Calculated properties

We ran r²SCAN on a (11-20)-oriented surface of TiTaCN (R3m, No. 160) (4.6 Å thick film) and found that its work function is 3.81 eV. When a (110)-oriented surface of TaTiRu₂ (P4/mmm, No. 123) (8.7 Å thick film) is calculated with GGA-PBE, the work function is 4.54 eV.